Computed values

The etch step *SnF2 + *O + HF(g) + HF(g) → *SnF2-F + *O-H + HF(g) (HF splitting its H-F bond over SnF2 and O, with a second HF as the proton's relay) on fluorinated rutile-phase SnO<sub>2</sub>(110) carrying 4.7 on-top F and 4.7 bridging F per nm² (at a site with one Sn that starts bonded to O at 2.02, O at 2.02, O at 2.03, O at 2.03, F at 2.08 and F at 2.08 Å, 1.29 nm² cell) was studied in r²SCAN+rVV10 (remark: sensitive to the slab's thickness), where its ZPE correction to E<sub>a</sub> (adsorbed state → TS) equals -0.07 eV, its ZPE correction to the transition-state energy relative to the separated reactants equals 0.08 eV, its zero-point energy correction to the co-adsorption energy of the two reactant molecules equals 0.16 eV and its ΔZPE of reaction (isolated reactants to isolated products) equals 0.13 eV.
Within PBEsol on r²SCAN geometries, Cr migration by the vacancy mechanism in Ti2N [P42/mnm] (on Ti's site, paired with a vacancy of Ti) (remark: not checked against measurements; activation energies built on it missed their lab check) is found to have an activation energy for migration within the (001) plane of 2.81 eV, an upper bound on the 3D migration barrier of 2.81 eV and a highest saddle-point energy for solute jumps, relative to the most stable solute–vacancy pair of 2.81 eV.
Within DFT (r2SCAN), oxygen trapped by the nickel vacancy in NiSi<sub>2</sub> (nickel disilicide) [Fm-3m] (O next to 2 Si) is found to have a net Bader charge of oxygen of -1.67 e and a V<sub>Bader</sub>(O) of 11.8 Å³.
Within rev-vdW-DF2, the band of the O-H stretch of OH bonded to Hf and Si (one mode per cell) at the reacting site before the step O-HfCl2(OH)* + H2O → O-HfCl(OH)2* + HCl (earlier: HfCl4 binds at O-H and loses Cl as HCl, then H2O replaces the grafted group's Cl with OH, releasing HCl) on SiO<sub>2</sub>(101) (α-cristobalite, 4.9 single silanols/nm²) (1.6 nm² cell) (remark: not checked against measurements) is found to have an out-of-plane IR intensity per cell of 6.3 km/mol.
Within HSE06 on r²SCAN geometries, an O atom (bonded to 1 Ga and 3 Zn; 3.14 Å from the defect) at interstitial H (charge -1; as H on metal; nearest metals Zn at 1.6 Å, Zn at 1.8 Å, Zn at 2.6 Å, Ga at 2.9 Å and Ga at 3.4 Å) in amorphous indium gallium zinc oxide with an atomic ratio of In:Ga:Zn = 1:3:6 (remark: such values missed their lab check; a learned potential made the glass; usually not the lowest form at this charge; includes a lasting rearrangement of the glass) is found to have an electric quadrupole coupling constant C_Q of the O-17 nucleus of -3.02 MHz.
Within r²SCAN+rVV10//rev-vdW-DF2, the reaction RhCp(CO)2* → RhCp(CO)* + CO* on Rh(211) precovered with 7.9 O per nm² (1.78 nm² cell) (remark: the same calculation in rev-vdW-DF2 missed its lab check on clean surfaces' barriers; the barrier may be too high, as the path starts above the reactants' lowest state; the layer rearranges into a higher form than its reference, and a lower one may exist; the slab's lower magnetic state isn't used) is found to have a transition-state energy relative to the gas-phase reactant of -2.22 eV and a change in apparent activation energy relative to the clean surface, both measured from the gas phase of 2.98 eV.
Within r²SCAN with HSE06 band edges, a manganese interstitial (Mn<sub>i</sub>) in cubic yttrium oxide [Ia-3] (in the growth that favours it most, with chemical potentials relative to the elements of 0 eV for Mn) (remark: a lower state may be missing; an unsure finite-size correction; not checked against measurements) is found to have a formation energy at the VBM for charge state +5 of -6.46 eV, a formation energy at the VBM for charge state +4 of -7.37 eV and a formation energy at the VBM for charge state +3 of -5.98 eV.
Within ωB97M-V/SMD//B3LYP-D4, the aqueous cleavage of the Ga-As bond of Ga(OH)2(H2O)-AsH2 (a cluster model of GaAs) by HF2⁻ (3 further explicit waters, etchant at 1 mol/L, a path on which the metal first binds the new group) (remark: this method missed its lab check; includes the metal's uptake of water; the metal may hold too few waters) is found to have a ΔG(INT1) at 25 °C relative to separated reactants (scissile bond intact, incoming non-water ligand coordinated to the metal) of -20.1 kJ/mol and a relative Gibbs energy ΔG of INT2 (bond uncleaved, incoming non-water group bound to the metal, 25 °C, separated reactants as zero) of 12.6 kJ/mol.
Within DFT (r2SCAN), an extra Co atom in amorphous ZrO2 (charge +1, mean over cells) (remark: a learned potential made the glass) is found to have a Q<sub>Bader</sub>(Co) at the initial minimum of the migration path of 0.88 e, a net spin moment at the start of migration of 2 μ_B, a NN distance of Co (initial state, IS, of the migration path) of 1.97 angstrom and a strain energy of the amorphous host at the initial state of the hop of 0.80 eV.
Within ωB97X-D3(BJ), gaseous NbCp(CO)4 is found to have a permanent electric dipole moment (μ) of 3.51 D.
Within RPBE//rev-vdW-DF2, the cyclo[CCCH<sub>2</sub>CH<sub>2</sub>CHCHCH<sub>2</sub>CH<sub>2</sub>] surface species on iridium (100) (remark: the same calculation in rev-vdW-DF2 missed its lab check) is found to have an energy of formation from CH<sub>4</sub>(g) and H<sub>2</sub>(g) of 8.77 eV.
A Si atom (bonded to 4 Br, and to 2 O of the surface) of intact adsorbed SiBr4 on amorphous HfO2 with 6.7 OH per nm² (coverage 0.84 per nm²) was studied in PBEsol ΔSCF on r²SCAN+rVV10 geometries (remark: not checked against measurements; one small patch, and a learned potential made the glass; at best metastable, as a reacted form is lower), where its silicon 2p3/2 core-electron binding energy shift (ΔCEBE) from Si bonded to 4 Br in gaseous SiBr<sub>4</sub> equals -2.26 eV.